monoclinic As₂Se₃, molybdenum atom occupying an arsenic lattice site, on the 4e site with 3 Se neighbours at a mean 2.43 Å by HSE06 hybrid DFT -> nearest-neighbour Mo–Se distance, charge state -1 2.48 angstrom, magnitude of the Mo displacement from its lattice site for defect charge -1 0.73 angstrom